First-principles data

formula; space group; theory; remark; formation energy [eV per atom]; measured
orthorhombic Au10LaBa; Pmmm, No. 47; DFT-r2SCAN; doubtful: it includes the strain energy of another functional's geometry; -0.40; -
orthorhombic VFeO3F; Cmc21, No. 36; PBE+U; -; -2.26; -
AuAg2Sn; P-6m2; DFT-PBEsol; -; 0.15; -
rhombohedral NaAsSe2; R-3m, No. 166; DFT-r2SCAN; -; -0.58; -
tetragonal Al5Cu3Co2; P4/mmm, No. 123; DFT-r2SCAN; -; -0.35; -
beta-Y2Si2O7; -; RPBE; doubtful: it includes the strain energy of another functional's geometry; -3.09; -
monoclinic Sb2Se3; P21/m, No. 11; PET-MAD-S 1.6 (machine-learned potential); doubtful: it relaxed to a cell whose proportions differ from the given one's by over 8%; -0.26; Sb2Se3 (Pnma): formation enthalpy -128.7 kJ/mol (298.15 K)
tetragonal ScAuO2; P4/mmm, No. 123; DFT-r2SCAN; doubtful: it includes the strain energy of another functional's geometry; -1.51; -
trigonal ReWS3Se; P3m1, No. 156; DFT-PBE; doubtful: it includes the strain energy of another functional's geometry; -0.48; -
Rb6PAs; P-6m2; PBE+D3(BJ); -; -0.24; -
monoclinic MoWTaAsP2; Cm, No. 8; DFT (LDA); -; -0.60; -
trigonal VZrHf2Se8; P-3m1, No. 164; MACE-MPA-0 (machine-learned potential); doubtful: it includes the strain energy of another functional's geometry; -1.14; -
monoclinic NiPdPt2Si4; Pm, No. 6; PW91; doubtful: it includes the strain energy of another functional's geometry; -0.55; -
orthorhombic AlInPAs; Pmm2, No. 25; DFT (LDA); -; -0.36; -
monoclinic CuNa4O3; Cc, No. 9; DFT-r2SCAN; -; -1.28; -
rhombohedral PdTe; R-3m, No. 166; PBE+D3(BJ); -; -0.28; PdTe (kotulskite, P63/mmc): formation enthalpy -37.7 kJ/mol, or -0.195 eV/atom (298.15 K)
Ti3Co20B6; Fm-3m; DFT-PBE; -; -0.34; -
cubic TiOSe; F-43m, No. 216; rSCAN; -; -1.22; -
trigonal Nb2LiNaO4; P-3m1, No. 164; DFT-PBE; -; -2.34; -
triclinic V4BiLiO12; P-1, No. 2; DFT (LDA); doubtful: it includes the strain energy of another functional's geometry; -2.46; -
FeCdSb2S2; Pm; DFT-PBEsol; -; -0.19; -
cubic Cr6SiAs; Pm-3, No. 200; DFT-r2SCAN; doubtful: it includes the strain energy of another functional's geometry; -0.02; -
monoclinic SnMoS3Se; Pm, No. 6; rVV10; -; -0.39; -
trigonal ScBAs2; P3m1, No. 156; DFT-PBEsol; -; -0.07; -